Simulation summary

Ti3Pd2PtIn3 (space group P-62m, #189) by BEEF-vdW (remark: doubtful: the cell and its end members may not have kept one structure) -> enthalpy of mixing ΔH_mix from the P-62m end members TiPdIn and TiPtIn 24.17 meV per atom